Calculated properties

The (010) surface of Ti2SiGe (space group C2/m) (3.6 Å film) was studied in PW91, where its electronic density of states near the Fermi level (within about 0.2 eV) equals 1.362 states/eV per atom.
Li(0 0 1) surface (space group Fm-3m) (17.2 Å thick film) was studied in PBEsol, where its electronic density of states near the Fermi level (within about 0.2 eV) equals 0.518 states/eV per atom.